First-principles data

optB88-vdW//rev-vdW-DF2 predicts that HCOOH on the (110) surface of molybdenum precovered with 8.9 chlorine atoms per nm² (slab cell with a surface area of 1.12 nm²) (remark: the same calculation in rev-vdW-DF2 missed its lab check on clean surfaces; it binds differently on the clean surface) has a ΔE_ads relative to the clean surface (positive = weaker adsorption) of 1.41 eV.
r²SCAN+rVV10//rev-vdW-DF2 gives H₂O on acac-precovered Ru(101̄5) (1.8 acac/nm²) (1.69 nm² cell, acac: acetylacetonate) (remark: the same calculation in rev-vdW-DF2 missed its lab check on clean surfaces; the clean surface's cell may differ in width) a ΔE_ads relative to the clean surface (positive = weaker adsorption) of -0.36 eV.
r²SCAN+rVV10//rev-vdW-DF2 gives H₂ on the (111) surface of iridium precovered with 7.8 fluorine atoms per nm² (slab cell with a surface area of 1.03 nm²) (remark: the same calculation in rev-vdW-DF2 missed its lab check on clean surfaces; an adsorbed state may be short-lived; it binds differently on the clean surface) a ΔE_ads relative to the clean surface (positive = weaker adsorption) of -0.90 eV.
r²SCAN+rVV10//rev-vdW-DF2 predicts that Cp adsorbed on Al/Ni-terminated NiAl(110) precovered with 2.4 Ni(Cp) per nm² (1.64 nm² cell) (remark: the same calculation in rev-vdW-DF2 missed its lab check on clean surfaces; the clean surface's cell may differ in width) has a ΔE_ads relative to the clean surface (positive = weaker adsorption) of 0.51 eV.